Computed values

trigonal W2SSe3 in P3m1, -1.5% [1-100] uniaxial strain | PBE+D3(BJ) | strain averaged over the two transverse directions 0.254 %
tetragonal MgO in P42/mnm, +2% [001] uniaxial strain | DFT (PBEsol) | strain averaged over the two transverse directions -0.920 %
hexagonal Co5Cu in P-62m, +2.4% [1-100] uniaxial strain | DFT (PBEsol) (remark: doubtful) | strain averaged over the two transverse directions -0.735 %
rhombohedral MgSnAs2 in R3m, +0.75% [11-20] uniaxial strain | DFT (PBEsol) | strain averaged over the two transverse directions -0.260 %